DFT results

Task: estimate the DFT (r2SCAN) result for cobalt palladium boride (CoPd6B3) (space group P63mc, no. 186).
Answer: largest atomic magnetic moment 1.57 μ_B, magnetization 0.15 T, abs(P(EF)) 8 % and magnetic energy difference ΔE = E_other − EFM (lowest-energy other order) 6 meV per magnetic atom